When an M-phase (P21/c) HfO₂ (100) film with 6 layers of metal ions and vacuum on both sides (biaxial strain ε = -3%, bare surfaces) is calculated with HSE06 on r²SCAN+rVV10 geometries (remark: not checked against measurements; the k-mesh can miss a band edge), the mean ionization potential (IP) of the top and bottom surfaces is 8.33 eV, the electron affinity χ (two-surface average) is 2.80 eV and the calculated band gap (counting any surface states) is 5.5 eV.